Calculated properties

Calculations on Bi2Pb3Te6 in R-3m with r2SCAN+rVV10 yield a n(Pb 6s) per atom summed over filled states of 1.9, a VBM-referenced center of mass of the occupied Pb 6s partial DOS of -7.68 eV, a n(Pb 6p) per atom summed over filled states of 1.8, a n(Bi 6s) per atom summed over filled states of 2.0, a VBM-referenced center of mass of the occupied Bi 6s partial DOS of -10.88 eV and a n(Bi 6p) per atom summed over filled states of 2.6.